- YSi2NbO8 [I-4m2]: TM (remark: doubtful) electron effective mass 2.22 m0
- Al4Ga2Sb5As [R3]: LDA electron effective mass 0.14 m0
- BeCd4S2Se3 [Imm2]: r2SCAN electron effective mass 0.15 m0
- ordered AlP0.6Sb0.4 [R3m]: HISS+SOC electron effective mass 0.34 m0
- Li2V2Se5S [P1]: r2SCAN (remark: doubtful) electron effective mass 1.62 m0
- SOCl2 (thionyl dichloride) [P21/m]: PBEsol+D3 (remark: doubtful: it relaxed to a cell whose proportions differ from the given one's by over 8%) electron effective mass 4.80 m0
- Y3NbO7 [Cmcm]: r2SCAN (remark: doubtful) electron effective mass 1.91 m0
- K2CdO2 [I4/mmm]: TM electron effective mass 0.68 m0
- Li2GaScO4 [P2/m]: r2SCAN electron effective mass 0.54 m0
- CaLaZnTaO6 [Cm]: PBEsol+U (remark: doubtful) electron effective mass 2.04 m0
- Ga2ZnGeO6 [R3]: HISS+SOC electron effective mass 0.30 m0
- Cs4Au2PBi [Amm2]: PBEsol electron effective mass 0.47 m0